Computed values

Q: What does MACE-MPA-0 (machine-learned potential) give for InGa3BSb5 in R3m?
A: The G_Hill is 21.34 GPa, the polycrystalline Young's modulus (Hill) is 55.92 GPa, the c11 is 78.69 GPa, the c12 is 32.94 GPa, the c13 is 29.71 GPa and the c33 is 101.0 GPa.

Q: What does N12 give for LuPdSi in P63/mmc?
A: The G_Hill is 66.46 GPa, the polycrystalline Young's modulus (Hill) is 170.5 GPa, the c11 is 262.4 GPa, the c12 is 112.3 GPa, the c13 is 90.41 GPa and the c33 is 139.6 GPa.

Q: What does MACE-MPA-0+D3(BJ) (machine-learned potential) give for K5AuP2 in R-3m?
A: The G_Hill is 9.69 GPa, the polycrystalline Young's modulus (Hill) is 25.73 GPa, the c11 is 44.91 GPa, the c12 is 21.35 GPa, the c13 is 8.66 GPa and the c33 is 57.67 GPa.

Task: estimate the PBEsol result for GaAlAsSb in #156.
Answer: G_Hill 34.31 GPa, polycrystalline Young's modulus (Hill) 86.72 GPa, c11 112.8 GPa, c12 40.91 GPa and c13 28.40 GPa

Q: What does PET-OMAD-S (machine-learned potential) give for Y2ZnAl in Amm2?
A: The G_Hill is 30.90 GPa, the polycrystalline Young's modulus (Hill) is 78.30 GPa, the relative total energy (Fm-3m phase taken as zero) is 40.76 meV/atom, the Poisson's ratio (Voigt–Reuss–Hill average) is 0.267, the polycrystalline longitudinal sound velocity is 4.492 km s⁻¹ and the polycrystalline transverse sound velocity is 2.532 km s⁻¹.

Q: What does PET-OMAD-S (machine-learned potential) give for ScHgZnAl in #216?
A: The G_Hill is 14.87 GPa, the polycrystalline Young's modulus (Hill) is 42.06 GPa, the c11 is 86.43 GPa, the c12 is 79.71 GPa, the c44 is 35.08 GPa and the Poisson's ratio (Voigt–Reuss–Hill average) is 0.414.

Q: What does PET-OMAD-S (machine-learned potential) give for K2MgSnTe4 in #121?
A: The G_Hill is 12.72 GPa, the polycrystalline Young's modulus (Hill) is 31.72 GPa, the c11 is 37.50 GPa, the c12 is 15.22 GPa, the c13 is 8.03 GPa and the c33 is 50.92 GPa.

Q: What does MACE-MPA-0 (machine-learned potential) give for LiCa2BiO in #123?
A: The G_Hill is 39.82 GPa, the polycrystalline Young's modulus (Hill) is 94.57 GPa, the c11 is 95.84 GPa, the c12 is 30.31 GPa, the c13 is 31.40 GPa and the c33 is 77.80 GPa.

Q: What does PET-OMat-S (machine-learned potential) give for TaPt2Ni in I-4m2?
A: The G_Hill is 90.64 GPa, the polycrystalline Young's modulus (Hill) is 242.1 GPa, the c11 is 322.4 GPa, the c12 is 227.7 GPa, the c13 is 190.9 GPa and the c33 is 343.6 GPa.

Task: estimate the PET-OMat-S+D3(BJ) (machine-learned potential) result for Na2HfI6 in #148.
Answer: G_Hill 7.28 GPa, polycrystalline Young's modulus (Hill) 18.30 GPa, c11 25.64 GPa, c12 9.24 GPa, c13 6.24 GPa and c33 19.66 GPa

Task: estimate the PET-MAD-S 1.6 (machine-learned potential) result for Ag3C3N3TeS2 in #8.
Answer: G_Hill 4.49 GPa, polycrystalline Young's modulus (Hill) 12.66 GPa, highest zone-center phonon frequency of the computed cell 2175 cm⁻¹, mixing energy relative to AgCNS and AgCNTe in the R3m structure 3.604 meV/atom, Poisson's ratio (Voigt–Reuss–Hill average) 0.411 and polycrystalline longitudinal sound velocity 3.001 km s⁻¹

Task: estimate the PET-OMat-S (machine-learned potential) result for K4Na2Li2TeSe3 in #42.
Answer: G_Hill 11.27 GPa, polycrystalline Young's modulus (Hill) 28.52 GPa, highest zone-center phonon frequency of the computed cell 292.1 cm⁻¹, mixing energy relative to K2NaLiTe2 and K2NaLiSe2 in the P-4m2 structure 8.270 meV/atom, Poisson's ratio (Voigt–Reuss–Hill average) 0.266 and polycrystalline longitudinal sound velocity 3.573 km s⁻¹

Q: What does MACE-MPA-0 (machine-learned potential) give for NaCu4P3 in R-3m?
A: The G_Hill is 27.88 GPa, the polycrystalline Young's modulus (Hill) is 73.35 GPa, the c11 is 119.0 GPa, the c12 is 60.07 GPa, the c13 is 38.48 GPa and the c33 is 93.94 GPa.

Task: estimate the vdW-DF result for Rb3VO4 in P-43m.
Answer: G_Hill 5.68 GPa, polycrystalline Young's modulus (Hill) 16.14 GPa, c11 50.71 GPa, c12 25.70 GPa and c44 3.13 GPa

Task: estimate the PET-OMat-S (machine-learned potential) result for MnFeAuC in #10.
Answer: G_Hill 64.55 GPa, polycrystalline Young's modulus (Hill) 172.0 GPa, highest zone-center phonon frequency of the computed cell 687.5 cm⁻¹, mixing energy relative to Mn2AuC and Fe2AuC in the R-3m structure -4.277 meV/atom, Poisson's ratio (Voigt–Reuss–Hill average) 0.332 and polycrystalline longitudinal sound velocity 4.773 km s⁻¹

Q: What does SevenNet-0 (machine-learned potential) give for CsAlC2S5O in P1?
A: The G_Hill is 9.47 GPa, the polycrystalline Young's modulus (Hill) is 24.90 GPa, the highest zone-center phonon frequency of the computed cell is 1283 cm⁻¹, the mixing energy relative to CsAlC2O6 and CsAlC2S6 in the R-3 structure is 22.08 meV/atom, the Poisson's ratio (Voigt–Reuss–Hill average) is 0.314 and the polycrystalline longitudinal sound velocity is 3.656 km s⁻¹.

Task: estimate the PET-MAD-S 1.6 (machine-learned potential) result for Cs4ZnSb2 in #166.
Answer: G_Hill 5.09 GPa, polycrystalline Young's modulus (Hill) 13.09 GPa, c11 17.22 GPa, c12 7.13 GPa, c13 5.17 GPa and c33 22.33 GPa

Q: What does BLYP+D3(BJ) give for SrCaO4 in P2/c?
A: The G_Hill is 38.67 GPa, the polycrystalline Young's modulus (Hill) is 100.5 GPa, the highest zone-center phonon frequency of the computed cell is 811.8 cm⁻¹, the mixing energy relative to SrO2 and CaO2 in the C2/c structure is 12.79 meV/atom, the Poisson's ratio (Voigt–Reuss–Hill average) is 0.299 and the polycrystalline longitudinal sound velocity is 5.997 km s⁻¹.

Task: estimate the MACE-MPA-0 (machine-learned potential) result for Ti5AlMo3Ni3 in Cmm2.
Answer: G_Hill 45.28 GPa, polycrystalline Young's modulus (Hill) 123.1 GPa, highest zone-center phonon frequency of the computed cell 273.0 cm⁻¹, Poisson's ratio (Voigt–Reuss–Hill average) 0.359, polycrystalline longitudinal sound velocity 5.455 km s⁻¹ and polycrystalline transverse sound velocity 2.555 km s⁻¹

Q: What does PET-OMat-S (machine-learned potential) give for CsNa2Au3 in #123?
A: The G_Hill is 10.21 GPa, the polycrystalline Young's modulus (Hill) is 25.97 GPa, the c11 is 26.25 GPa, the c12 is 15.03 GPa, the c13 is 10.70 GPa and the c33 is 48.77 GPa.

Q: What does PBEsol give for CdHg2Te2Se in #36?
A: The G_Hill is 13.68 GPa, the polycrystalline Young's modulus (Hill) is 37.20 GPa, the highest zone-center phonon frequency of the computed cell is 181.2 cm⁻¹, the Poisson's ratio (Voigt–Reuss–Hill average) is 0.360, the polycrystalline longitudinal sound velocity is 2.936 km s⁻¹ and the polycrystalline transverse sound velocity is 1.373 km s⁻¹.

Q: What does PBEsol give for Na2AuCuTe2 in #187?
A: The G_Hill is 14.50 GPa, the polycrystalline Young's modulus (Hill) is 38.28 GPa, the c11 is 106.2 GPa, the c12 is 66.89 GPa, the c13 is 13.05 GPa and the c33 is 25.87 GPa.

Task: estimate the HSE06 result for Ba2ZnAl7 in #115.
Answer: G_Hill 33.05 GPa, polycrystalline Young's modulus (Hill) 82.27 GPa, c11 101.4 GPa, c12 20.96 GPa, c13 32.39 GPa and c33 111.2 GPa

Q: What does PET-OMAD-S (machine-learned potential) give for KInO2 in #194?
A: The G_Hill is 47.91 GPa, the polycrystalline Young's modulus (Hill) is 122.4 GPa, the c11 is 179.6 GPa, the c12 is 70.11 GPa, the c13 is 44.31 GPa and the c33 is 154.9 GPa.